Calculated properties

According to r2SCAN meta-GGA, scandium molybdate (P2/c, No. 13) has a formation energy per atom of -2.61 eV/atom. According to r2SCAN meta-GGA, NbRh4Sb (I4/mmm) has a formation energy per atom of -0.47 eV/atom. According to HSE06 hybrid DFT, AlCuI4 (I222, No. 23) has a formation energy per atom of -0.68 eV/atom. At the r2SCAN meta-GGA level, TiNbN2 (C2/m) shows a formation energy per atom of -1.56 eV/atom. At the HSE06 hybrid DFT level, Zn2GaO2N (Cmc21) shows a formation energy per atom of -1.20 eV/atom. At the HSE06 hybrid DFT level, Ta6LaSr8O24 (P1, No. 1) shows a formation energy per atom of -3.06 eV/atom. At the r2SCAN meta-GGA level, Al5Cu2Mn9 (P4/mmm, No. 123) shows a formation energy per atom of -0.18 eV/atom. At the r2SCAN meta-GGA level, Nb2O3(CO3)2 (C2/m) shows a formation energy per atom of -2.17 eV/atom. According to HSE06 hybrid DFT, Sn2Cs2O3 (R-3m, No. 166) has a formation energy per atom of -1.39 eV/atom. At the r²SCAN+rVV10 level, MgTbCsTe3 (Cmcm, No. 63) shows a formation energy per atom of -1.47 eV/atom. According to r2SCAN meta-GGA, RhSr2H6 (Fm-3m, No. 225) has a formation energy per atom of -0.65 eV/atom. At the r2SCAN meta-GGA level, BePb2Si2O7 (P-421m, No. 113) shows a formation energy per atom of -2.44 eV/atom.